Formula, Symmetry, System, Functional, Remark, Surface energy γ [J/m²]
WV2O6, P42/mnm, "(001) surface, 8.6 Å film", PBEsol, -, 1.35
WTiO4, P21212, "(100) surface, 4.6 Å film", r2SCAN, -, 1.30
Hf₂MoRu(1 1 0), #123, 11.4 Å thin film, HSEsol, doubtful: it includes the strain energy of another functional's geometry, 2.72
Zn₃STe₂(0 1 0), #44, 12.4 Å thin film, PBEsol, -, 0.31
Ti₃Co₂Cu(10-10), #164, 10.9 Å thin film, EAM (force field), -, 1.91
Tl₂Cu₂HfS₄(0 1 0), #12, 3.7 Å thin film, PET-MAD-S 1.6 (machine-learned potential), -, 0.37
Na₃Tl₂Br₅(1 0 0), #12, 18.9 Å thin film, LDA, doubtful: it includes the strain energy of another functional's geometry, 0.25
Ti2Cr2C3N, R-3m, "(11-20) surface, 4.4 Å film", SevenNet-l3i5 (machine-learned potential), -, 2.68